DFT results

| formula | symmetry | method | result |
|---|---|---|---|
| BaPbHfZrO6 | Pmmm | PBEsol | mean distance from Pb to its 12 nearest neighbours 2.935 Å |
| monoclinic Pb<sub>2</sub>Ba<sub>3</sub>Ge<sub>7</sub> | C2/m, No. 12 | r2SCAN | mean distance from Pb to its 12 nearest neighbours 3.412 Å; mean distance from Ge to its 12 nearest neighbours 3.371 Å |